Simulation summary

Formula & System & Functional & Shortest bond from adsorbate C to surface Ru [Å] & Longest C-C bond length within the adsorbate [Å] \\
\hline
cymene adsorbed on Ru(10-11) & cymene: p-cymene & rev-vdW-DF2 & 2.16 & 1.54 \\